B2GP-PLYP-D3(BJ)//ωB97X-D3(BJ) run on the gas-phase dissociative ionization e⁻ + CHI → CH⁺ + I + 2 e⁻ (remark: this method's mean absolute error is over its lab check's limit; a ground state's spin is unsure) finished: thermodynamic energy threshold E_thr at 0 K = 13.39 eV